Computed values

DFT-PBEsol gives VNbO5 (Cm) (-1.5% (001) biaxial strain) (remark: doubtful) a hole conductivity effective mass (directional harmonic mean) of 2.462 m_0.

PBE+U predicts that ZnGaInO4 (R3m) (+2% (0001) biaxial strain) has a hole conductivity effective mass (directional harmonic mean) of 1.927 m_0.

mBJ gives Al2ScYO6 (P-3m1) (keeping the YLuAl2O6 lattice) a hole conductivity effective mass (directional harmonic mean) of 1.425 m_0.

DFT-PBE gives cubic KBH4 (F-43m) (-2% uniaxial strain along [110]) a hole conductivity effective mass (directional harmonic mean) of 1.624 m_0, a total energy per atom referenced to zero strain of 0.428 meV atom⁻¹ and a σ (uniaxial, tension positive) of -0.428 GPa.

DFT-PBEsol gives NbTaLi2O6 (R3) (+3.6% strain along the [0001] axis, no transverse cell relaxation) a hole conductivity effective mass (directional harmonic mean) of 1.766 m_0, a total energy per atom referenced to zero strain of 9.578 meV atom⁻¹ and a σ (uniaxial, tension positive) of 8.573 GPa.

PW91 predicts that a two-dimensional crystal of Zr3Cl4F2 (uniaxial strain of -1.5% in the sheet plane, transverse to the shortest primitive vector) has a hole conductivity effective mass (directional harmonic mean) of 0.501 m_0.

DFT-PBE gives Sn2PbBaO6 (P4/mmm) (+1.6% (001) biaxial strain, out-of-plane dimension fixed) (remark: doubtful) a hole conductivity effective mass (directional harmonic mean) of 1.341 m_0 and a total energy per atom referenced to zero strain of 6.758 meV atom⁻¹.

r2SCAN+rVV10 gives beta-Si3N4 a hole conductivity effective mass (directional harmonic mean) of 1.005 m_0.

DFT-PBEsol gives Ti2PbSrO6 (I-42m) (-1% (001) biaxial strain) a hole conductivity effective mass (directional harmonic mean) of 0.952 m_0, a total energy per atom referenced to zero strain of 2.563 meV atom⁻¹ and a half-trace of the in-plane stress tensor (compression negative) of -3.184 GPa.

DFT (LDA) gives ordered In0.2Ga0.8P (I-4) (keeping the InGa4As5 lattice) a hole conductivity effective mass (directional harmonic mean) of 0.096 m_0.

DFT-PBEsol predicts that YF3 (Pm-3m) (remark: doubtful) has a hole conductivity effective mass (directional harmonic mean) of 4.394 m_0.

DFT-r2SCAN predicts that Sn3PbBa2O9 (P4/mmm) (at 7.5 GPa) (remark: doubtful) has a hole conductivity effective mass (directional harmonic mean) of 1.437 m_0.

GLLB-SC gives AlY2BN4 (Cm) a hole conductivity effective mass (directional harmonic mean) of 1.873 m_0.

DFT-PBEsol predicts that ScGaN2 (P-4m2) (+4.5% uniaxial strain along [100]) has a hole conductivity effective mass (directional harmonic mean) of 1.367 m_0, a total energy per atom referenced to zero strain of 13.42 meV atom⁻¹ and a σ (uniaxial, tension positive) of 7.130 GPa.

DFT-PBEsol predicts that RbCdCl3 (P63mc) (remark: doubtful) has a hole conductivity effective mass (directional harmonic mean) of 1.131 m_0.

DFT-r2SCAN gives Ti2ZrHfO8 (C222) (-1% (100) biaxial strain) (remark: doubtful) a hole conductivity effective mass (directional harmonic mean) of 2.486 m_0.

DFT-PBEsol gives LiNbCl6 (R-3) (-2.4% uniaxial strain along [0001]) a hole conductivity effective mass (directional harmonic mean) of 0.906 m_0, a total energy per atom referenced to zero strain of 1.847 meV atom⁻¹ and a σ (uniaxial, tension positive) of -0.886 GPa.

DFT-PBEsol gives ScYBN3 (Imm2) (remark: doubtful) a hole conductivity effective mass (directional harmonic mean) of 1.160 m_0.

GLLB-SC predicts that Al5GaP6 (Cm) (+1% (100) biaxial strain) has a hole conductivity effective mass (directional harmonic mean) of 0.418 m_0.

DFT-r2SCAN predicts that low cristobalite (SiO2) (uniaxial [100] strain of +2.4%) has a hole conductivity effective mass (directional harmonic mean) of 1.781 m_0, a total energy per atom referenced to zero strain of 0.920 meV atom⁻¹ and a σ (uniaxial, tension positive) of 1.285 GPa.

DFT-PBEsol predicts that GaYScN3 (P3m1) has a hole conductivity effective mass (directional harmonic mean) of 0.625 m_0, a Voigt–Reuss–Hill shear modulus of 80.08 GPa, an aggregate Young's modulus Y (VRH) of 211.3 GPa, a C11 of 347.1 GPa and a C12 of 140.0 GPa.

DFT-PBE predicts that 8H-SiC (-0.8% (0001) biaxial strain) has a hole conductivity effective mass (directional harmonic mean) of 0.713 m_0, a total energy per atom referenced to zero strain of 2.894 meV atom⁻¹ and a half-trace of the in-plane stress tensor (compression negative) of -4.779 GPa. Experimentally, unstrained SiC (6H, P63mc) has a hole mass of 1 m_e (single overall value).

WC predicts that Nb2LiKO6 (R3) (keeping the LiAgNb2O6 lattice) (remark: doubtful) has a hole conductivity effective mass (directional harmonic mean) of 5.518 m_0.

DFT (LDA) gives tetragonal BaTiO3 (P4mm) (+3% biaxial strain in the (100) plane) a hole conductivity effective mass (directional harmonic mean) of 1.138 m_0, a total energy per atom referenced to zero strain of 18.15 meV atom⁻¹ and a half-trace of the in-plane stress tensor (compression negative) of 7.126 GPa.